Calculated properties

crystal & space group & case & method & total magnetic moment change ΔM upon vacancy formation [μ_B] \\
\hline
rhombohedral strontium orthovanadate & R$\bar{3}$m & neutral Va$_\text{O}$ & DFT (r2SCAN) & 0.00 \\
KSrBi2O6 & Pmc21 & neutral O vacancy & DFT (r2SCAN) & 0.00 \\
orthorhombic Y$_2$TiSnO$_7$ & Imma & neutral Vac$_\text{O}$ & DFT (r2SCAN) & 0.00 \\
cubic LaBe$_3$N$_3$ & Pm$\bar{3}$n & neutral Vac$_\text{N}$ & DFT (r2SCAN) & 1 \\
BaZrTeO6 & P312 & neutral O vacancy & DFT (r2SCAN) & 0.00 \\
malayaite (CaSnSiO$_5$) & - & neutral Vac$_\text{O}$ & DFT (r2SCAN) & 0.00 \\
triclinic Al$_2$GeSe$_4$ & P1 & neutral Vac$_\text{Ge}$ & r2SCAN+rVV10 & 2 \\
TiPt3 & I4/mmm & neutral Ti vacancy & DFT-PBE & 0.00 \\
calcium metaborate(I) & - & neutral Vac$_\text{Ca}$ & DFT (r2SCAN) & 2 \\
tetragonal SrLaCuO$_4$ & I4mm & neutral Vac$_\text{O}$ & DFT (r2SCAN) & 0.00 \\
orthorhombic aluminium arsenate & Cmmm & neutral Vac$_\text{O}$ & DFT (r2SCAN) & 0.00 \\
triclinic LiSi$_8$BO$_{18}$ & P1 & neutral Vac$_\text{Si}$ & DFT (r2SCAN) & 0.00 \\